1. TaSe2, nanosheet: r²SCAN+rVV10 calculated energy band gap 0.00 eV
2. BaMgPH (P3m1): PET-OMat-S (machine-learned potential) average volume per atom 21.5 Å^3/atom
3. Ru3AsP (P3m1), 3 + 3 superlattice: PBEsol density of states N(E) averaged over approximately EF ± 0.4 eV 0.665 states/eV per atom
4. AgInSe2 (R3m): PBEsol density of states N(E) averaged over approximately EF ± 0.4 eV 0.190 states/eV per atom
5. CrNi3 (P4/mmm, No. 123): RPA@r²SCAN E_form 0.05 eV/atom
6. BaSrAu2As2 (P-6m2, No. 187), 2 + 2 superlattice: r2SCAN calculated energy band gap 0.00 eV
7. GaTeSiAs, sheet, two layers, parallel, Te over Si: r²SCAN+D3(BJ) bilayer binding energy 0.280 J/m²
8. NaCdInS3 (Cm, No. 8): r2SCAN E_form -0.95 eV/atom
9. ZrMnCoPb (F-43m, No. 216): r²SCAN+rVV10 (remark: not the ground state) density of states N(E) averaged over approximately EF ± 0.4 eV 0.848 states/eV per atom, spin polarization near the Fermi level -71.50 %, highest spin magnetic moment among all atomic sites 3.665 μB
10. PdPtB (Pmn21), 1 + 1 superlattice: r2SCAN B0 204 GPa
11. LaZnSi (I41md): r2SCAN average volume per atom 22.5 Å^3/atom
12. ZrTiPt2Ni2Cd2 (P-4m2, No. 115), 1 + 1 superlattice: MACE-MPA-0 (machine-learned potential) shear modulus (VRH average) 46.80 GPa, E_Hill 127.2 GPa, Poisson's ratio (Hill) 0.359, isotropic aggregate VP 4.366 km/s, shear sound speed (polycrystalline) 2.047 km/s, θD from the mean sound velocity 271.2 K
13. TaNbAu6Zn4 (P4/mmm, No. 123), 1 + 1 superlattice: PBEsol density of states N(E) averaged over approximately EF ± 0.4 eV 0.410 states/eV per atom
14. MnRhCoGa (F-43m, No. 216): PBEsol E_form -0.34 eV/atom
15. Mn6CoNi (P-6m2, No. 187), 1 + 1 superlattice: MACE-MPA-0 (machine-learned potential) average volume per atom 10.9 Å^3/atom
16. Pd3Pb (Pm-3m, No. 221): r2SCAN mass density 12.96 g/cm^3, nearest-neighbor distance averaged over all atoms 2.879 Å, lattice parameter a 4.071 Å, mean separation ⟨d⟩ between lead and its 12 closest neighbors 2.879 Å [experiment: density = 13.32 g/cm³ (synthetic), a = 4.024 Å (cubic (fcc))]
17. CoPdNi2 (R-3m, No. 166): SevenNet-l3i5 (machine-learned potential) average volume per atom 12.1 Å^3/atom
18. BaSrMgZnSi2 (Pmm2, No. 25), 1 + 1 superlattice: LDA (remark: doubtful: it includes the strain energy of another functional's geometry) E_form -0.39 eV/atom
19. Ta4CuGa (I422, No. 97): v2-sregTM density of states N(E) averaged over approximately EF ± 0.4 eV 0.703 states/eV per atom
20. Cs2Tl2NiPdSe4 (Pmm2, No. 25), 1 + 1 superlattice: MACE-MPA-0+D3(BJ) (machine-learned potential) E_form -0.59 eV/atom
21. CaMgPN3 (Cm, No. 8), 2 + 2 superlattice: r2SCAN mean separation ⟨d⟩ between magnesium and its 4 closest neighbors 2.231 Å, mean separation ⟨d⟩ between calcium and its 4 closest neighbors 2.328 Å
22. Y2MnRh2 (Immm): MS2 magnetic moment 0.88 Bohr magnetons per atom
23. NbMoN2 (P63/mmc): PBEsol density of states N(E) averaged over approximately EF ± 0.4 eV 0.286 states/eV per atom
24. SrPtSnSiGe (P4mm, No. 99), 1 + 1 superlattice: HSEsol calculated energy band gap 0.00 eV